First-principles data

compound	symmetry	theory	remark	enthalpy of formation [eV/atom]
CoMoTiMn	P4mm, No. 99	DFT (r2SCAN)	doubtful: it includes the strain energy of another functional's geometry	-0.1